Calculated properties

crystal; symmetry; method; minimum pitch between two waveguides at 532 nm [nm]
CaBa2O3; P-3m1; MPB, on r2SCAN with the gap of HSE06; 1038